With r2SCAN, we obtain for AlGa3Ir4La2 (space group #115) a CIELAB lightness L* of 78, a redness (a*) of 1, a yellowness (b*) of -2 and a chroma (C*_ab) of 3.

Calculations on Na2YReN4 (space group I212121) with r2SCAN yield a volume of 14.4 Å^3/atom.